First-principles data

Within PBEsol, TiInN2 (space group P4/mmm) (remark: doubtful: the cell and its end members may not have kept one structure) is found to have a formation energy referenced to the Fm$\bar{3}$m phases of TiN and InN of 331.5 meV/atom.